formula  theory  remark  nearest surface Sc distance from adsorbate Si [angstrom]  nearest surface Sc distance from adsorbate Cl [angstrom]  max. Cl-Si bond length (adsorbate) [angstrom]
SiCl₃* on ScSi(010) (Sc/Si termination, cell with c < a < b)  rev-vdW-DF2  the program warned about an electronic state; some starts fell apart, so it may be short-lived  2.70  2.60  2.48